We ran ωB97M-V//r2SCAN+rVV10 on the reaction [C2H4S2]H* + HfCl4 → [C2H4S2]HfCl3* + HCl at a full inhibitor layer of 1,2-ethanedithiol (bound by ethanedithiol + NH2* → C2H5S2* + NH3; 3.4 per nm²) on amorphous Si3N4 with 4.3 NH2 and 4.3 NH per nm² (1.16 nm² cell) (remark: not checked against measurements; its edge-sharing tetrahedra may be unusually reactive; one patch of a glass that a learned potential made; the reference layer relaxed to a lower form; the slab has a lower form) and found that its apparent barrier (transition state vs. separated reactants) is -0.13 eV, its surface reaction barrier starting from the adsorbed state is 1.19 eV, its reaction energy with the products still adsorbed, referenced to the separated reactants is -0.15 eV and its ΔE$_{r}$ for non-interacting reactants going to non-interacting products is 0.03 eV.